Simulation summary

Within PBE, the (100) surface of Si2CGe (Pmn21) (5.2 Å film) is found to have a work function of 4.78 eV.